DFT results

Q: What does GGA-PBEsol give for ordered Cd0.5Hg0.5S0.5Te0.5 (11-20) (P3m1) (slab thickness = 6.6 Å)?
A: The electron affinity is 4.23 eV.